According to DD-PBE0 on HSE06 geometries, the V_O-Mg_Zr complex in monoclinic zirconia (charge -1, spin 1/2, on the O site with 3 Zr at a mean 2.09 Å, about C1 symmetry, nucleus: O with 4 Zr at 2.12 to 2.27 Å, 4.95 Å from the atom with the most spin) has an isotropic ¹⁷O hyperfine coupling a of -6.48 MHz, an axial ¹⁷O hyperfine coupling b (A∥ = a + 2b) of -1.14 MHz and a net spin on the atom (in its Voronoi cell) of 0.009 electrons.

At the HSE level, the Y_Hf-Sr_Hf complex in ferroelectric orthorhombic hafnium oxide (charge 0, spin 1/2, about C1 symmetry, nucleus: O with 2 Hf at 2.06 Å, 1 Y at 2.25 Å and 1 Sr at 2.86 Å, 2.61 Å from the atom with the most spin) (remark: a lower, rearranged state exists; the electron may be partly the host's own) shows an isotropic ¹⁷O hyperfine coupling a of -12.1 MHz, an axial ¹⁷O hyperfine coupling b (A∥ = a + 2b) of -9.89 MHz, a quadrupole coupling eQVzz/h of ¹⁷O of 0.96 MHz, a field-gradient asymmetry η of 0.73, a net spin on the atom (in its Voronoi cell) of 0.056 electrons and a net s spin on the atom (in its PAW sphere) of 0.002 electrons.

According to HSE, the H_i-Mg_Al complex in theta-alumina (charge -1, spin 1/2, on the Al site with 6 O at a mean 1.93 Å, about C1 symmetry, nucleus: O with 3 Al at 1.77 to 1.87 Å, 2.26 Å from the atom with the most spin) (remark: this charge is never the stable one) has an isotropic ¹⁷O hyperfine coupling a of -33.5 MHz, an axial ¹⁷O hyperfine coupling b (A∥ = a + 2b) of -5.57 MHz, a quadrupole coupling eQVzz/h of ¹⁷O of 3.06 MHz, a field-gradient asymmetry η of 0.12, a net spin on the atom (in its Voronoi cell) of 0.032 electrons and a net s spin on the atom (in its PAW sphere) of 0.004 electrons.

At the PBEsol on HSE06 geometries level, the Y_Hf-F_O complex in ordered Hf0.5Zr0.5O2 in #7 (polar orthorhombic phase, Hf and Zr in alternate (001) planes, charge +1, spin 1/2, on the O site with 2 Hf and 1 Zr at a mean 2.11 Å, about C1 symmetry, nucleus: O with 2 Zr at 2.09 to 2.16 Å and 1 Hf at 2.16 Å, 2.73 Å from the atom with the most spin) (remark: a lower, rearranged state exists) shows an isotropic ¹⁷O hyperfine coupling a of -4.85 MHz, an axial ¹⁷O hyperfine coupling b (A∥ = a + 2b) of -9.54 MHz, a quadrupole coupling eQVzz/h of ¹⁷O of 0.89 MHz and a net spin on the atom (in its Voronoi cell) of 0.061 electrons.